Computed values

Within r2SCAN+rVV10, Zn(10-10)/ML antimonene is found to have a sheet-induced vacuum level shift of -0.152 eV.